ordered In0.5Al0.5Sb [P3m1], neutral antisite Al on the Sb sublattice (AlSb) (site 6 of 6), 36-atom simulation cell, with respect to the elemental phases / MACE-MPA-0 (machine-learned potential) / formation energy: 1.47 eV
Ti3CN2 [I4/mmm], (001) surface, 6.4 Å film / r2SCAN+rVV10 / density of states N(E) averaged over approximately EF ± 0.2 eV: 0.314 states/eV per atom
β-Si3N4 [P63/m], (0001) surface, 5.9 Å film / MS2 (remark: doubtful: it includes the strain energy of another functional's geometry) / γ_surf: 2.85 J m-2; vs lab value: Si3N4 (phase not stated): mean surface energy 1.8 J/m² (clean powder)
Mg3Sb2 [P-3m1], Li dopant on a Mg site (LiMg) (7-fold site), 1 out of 27 / PET-OMAD-S+D3(BJ) (machine-learned potential) / substitution energy E_sub: 0.01 eV
KO3Br (11-20) [R3m], 18.1 Å thick / DFT-PBEsol / E_vac − E_VBM: 6.41 eV
GeSi2N4 [P21/m] / SCAN / calculated energy gap: 4.14 eV
InSb, (110) film, about 9 Å thick, with As for the outermost Sb / DFT-PBE / E_vac − E_CBM: 4.17 eV
HfTa2NbC4 [Cmmm], neutral antisite Ta on the Nb sublattice (TaNb), 32-atom simulation cell, with respect to the elemental phases / PET-OMAD-S (machine-learned potential) / formation energy: -0.16 eV
AlTaCSi (11-20) [R3m], 7.6 Å thick / DFT-r2SCAN / work function φ: 4.13 eV
ordered Hf0.5Zr0.5O2 (010) [Pc], 15.2 Å thick / DFT-PBE / γ_surf: 1.68 J m-2
In2Si2O7 [C2/m], (110) surface, 15.7 Å film / SevenNet-l3i5 (machine-learned potential) / γ_surf: 0.79 J m-2
AlNbCSi [R3m] / DFT-r2SCAN / density of states N(E) averaged over approximately EF ± 0.4 eV: 0.275 states/eV per atom
RuCuAl4 [P4/mmm], neutral Cu-on-Al antisite, 24-atom cell, from the pure elements / PET-OMAD-S (machine-learned potential) / formation energy: 0.43 eV
PbSnTe2 (110) [P4/mmm], 12.7 Å thick / LAK / E_vac − E_VBM: 4.09 eV
ordered Hf0.25Zr0.75N [Pm-3m] / PET-OMat-S (machine-learned potential) / Hill-averaged shear modulus GH: 131.0 GPa / Hill-averaged Young's modulus: 333.2 GPa / maximum phonon frequency at Γ (simulation cell): 474.2 cm^-1 / mixing enthalpy with respect to Fm-3m ZrN and Fm-3m HfN: 0.959 meV atom⁻¹ / Poisson's ratio νH in the Hill approximation: 0.272 / longitudinal sound speed in the polycrystalline material: 6.899 km s⁻¹
ScMo2Ga4 [I4/mmm] / MACE-MPA-0 (machine-learned potential) / B0: 141 GPa
Mo2S2SeTe [Pm], sheet, 1 layer / PBE+D3(BJ) (remark: doubtful) / E_vac − E_CBM: 3.42 eV
NiSi, thin film exposing the (001) face, ≈11-Å-thick layer / DFT-PBE / lattice constant a: 4.518 angstrom / lattice parameter b: 4.518 angstrom / average nearest-neighbor distance: 2.335 angstrom / thickness between the outermost atoms: 9.976 angstrom
orthorhombic tridymite (SiO2) [C2221], (110) face, 13.2 Å thick / PBE+D3(BJ) / E_vac − E_VBM: 6.53 eV; vs lab value: SiO2 (amorphous): ionisation energy 9.4 eV
Li5VP2O9 [I4/mcm], neutral Li self-interstitial (Li_i), periodic cell with 34 atoms / DFT-PBE / M_tot per cell: 5 μ_B / largest atomic spin magnetic moment: 1.767 μ_B
MgCd3SSe3 (11-20) [R3m], 8.5 Å thick / RPBE / E_vac − E_CBM: 3.80 eV
Lu4P2S3 [P-6m2], Ge dopant on a P site (GeP) (site 2 of 2), 1 out of 6 / DFT (LDA) (remark: doubtful: it includes the strain energy of another functional's geometry) / substitution energy E_sub: 1.18 eV
ordered InSe0.5S0.5 [P63mc], 2D slab, 1L / r2SCAN+D3(BJ) / hole eff. mass (directional harmonic avg.): 3.903 m_0
InGa2As3 [Cm], Si dopant on a Ga site (SiGa) (site 2 of 2), +0.8% biaxial strain in the (10-10) plane (cubic {211}), 1 in 8 substituted / DFT-r2SCAN / calculated HOMO-LUMO gap: 0.000 eV
TiMoSi2 [Pmn21] / PET-MAD-S 1.6 (machine-learned potential) (remark: doubtful: it relaxed to a cell whose proportions differ from the given one's by over 8%) / volume: 14.3 Å3/atom
romarchite (SnO), 2D slab, 5 monolayers / PBE+D3(BJ) / E_vac − E_VBM: 4.16 eV; vs lab value: SnO (P4/nmm): ionisation energy 4.65 eV (film, p-type, measured in air, photoelectron spectroscopy in air)
rhombohedral KNbO3 [R3m], Zr substituting for Nb, 1 in 7 / DFT-PBE / substitution energy E_sub: 0.38 eV
W2MoS4Se2, 2D slab / DFT (LDA) (remark: doubtful) / E_vac − E_CBM: 4.31 eV
lautite (CuAsS) [Pnma] / DFT-r2SCAN / density of states N(E) averaged over approximately EF ± 0.4 eV: 0.072 states/eV per atom
W2Mo2Se3Te5 [Pm] / r2SCAN+D3(BJ) / lattice constant a: 6.138 angstrom / lattice parameter b: 3.416 angstrom / cell length c: 13.76 angstrom
FeCoPtNi [P4mm], (110) surface, 5.5 Å film / PET-OMat-S (machine-learned potential) / γ_surf: 2.22 J m-2
ScInO3 (11-20) [R3c], 8.1 Å thick / DFT-PBEsol / calculated energy gap: 2.10 eV